tetragonal GaNi₂Fe (space group P4/mmm, no. 123), pressure: 7.5 GPa; HSE06; magnetic moment 1.0 μB per atom; vs lab value: GaNi2Fe (orthorhombic martensite) at ambient pressure: saturation moment per atom 0.792 μB (5 K)